DFT results

HSE06 run on ordered Hf₀.₇₅Zr₁.₂₅S [Cm] finished: E_form = -1.21 eV/atom
optB88-vdW run on ordered Sn₀.₃Ge₀.₁Si₀.₆ [R3m] (remark: doubtful: it includes the strain energy of another functional's geometry) finished: E_form = 0.17 eV/atom
r2SCAN+D3(BJ)-ATM run on Bi₄TeSO₁₂ [C222] finished: highest Gamma-point phonon wavenumber of the calculated cell = 1052 cm⁻¹
r2SCAN run on Mg2YSi2 [P4/mmm], -1.6% biaxial strain in the (001) plane finished: strain perpendicular to the (001) plane = 0.535 %
PET-OMAD-S (machine-learned potential) run on ordered ZrWAl₀.₇₅Ga₀.₂₅ [Amm2] finished: min. optical phonon freq. at Γ (imag. as negative) = -59.53 cm⁻¹
PET-OMAD-S (machine-learned potential) run on pyrite-type palladium diarsenide finished: E_form = -0.34 eV/atom
optPBE-vdW run on tantalum niobium sulfide Ta₂NbS₆ [Cm] finished: E_form = -1.20 eV/atom
MN12-SX run on SrBe2N2 [I4/mcm] finished: calculated direct gap Eg,dir = 3.226 eV